Simulation summary

Within PET-MAD (a learned potential), Mo Σ3(112) GB + C_i (site 1, 2× cell) is found to have a segregation energy per point defect of -1.28 eV, an interfacial energy of the grain boundary of -0.256 J m-2 and an excess free volume of 0.300 angstrom.

a (10-14) grain boundary in Ru, second form, with S in hole 2 was studied in PET-MAD (a learned potential), where its segregation energy per point defect equals -1.78 eV, its interfacial energy of the grain boundary equals 0.566 J m-2 and its excess free volume equals 0.533 angstrom.